Simulation summary

[ωB97X-D3(BJ)] addition reaction WOF4 + HI → W(OH)F4I in the gas phase: net charge on the W atom in reactant 1 by Hirshfeld partitioning = 1.01 e, R_H–I (reacting bond in reactant 2) = 1.61 Å, Mayer bond order of the second reactant's reacting hydrogen–iodine bond = 0.99
[ωB97X-D3(BJ)] the gas-phase oxidative addition W(CO)5 + HCl → WHCl(CO)5: net charge on the W atom in reactant 1 by Hirshfeld partitioning = 0.13 e, R_Cl–H (reacting bond in reactant 2) = 1.28 Å, Mayer bond order of the second reactant's reacting chlorine–hydrogen bond = 0.99, Hirshfeld charge of the chlorine atom in the second reactant = -0.13 e
[ωB97X-D3(BJ)] addition reaction WOCl4 + H2 → WH(OH)Cl4 in the gas phase: net charge on the W atom in reactant 1 by Hirshfeld partitioning = 0.69 e, H–H distance of the second reactant's reacting bond = 0.76 Å, MBO of the reacting H–H bond in reactant 2 = 1.00
[ωB97X-D3(BJ)] addition reaction WO2Cl2 + NH3 → WO(NH2)(OH)Cl2 in the gas phase: net charge on the W atom in reactant 1 by Hirshfeld partitioning = 0.78 e, R_H–N (reacting bond in reactant 2) = 1.01 Å, Mayer bond order of the second reactant's reacting hydrogen–nitrogen bond = 1.00